DFT results

compound	system	method	¹⁷O A_iso [MHz]	anisotropic ¹⁷O hyperfine coupling constant b (A∥ = a + 2b) [MHz]	¹⁷O quadrupole coupling constant [MHz]	atomic spin population (Voronoi partitioning) [electrons]
monoclinic gallia	carbon–carbon complex (C_O–C_O), charge +1, spin 1/2, on the O site with 3 Ga at a mean 1.91 Å and the O site with 3 Ga at a mean 1.91 Å, about Ci symmetry, nucleus: O with 3 Ga at 1.81 to 1.95 Å, 3.36 Å from the atom with the most spin, mean of 2 alike	DD-PBE0 on HSE06 geometries	-8.57	-2.80	6.75	0.015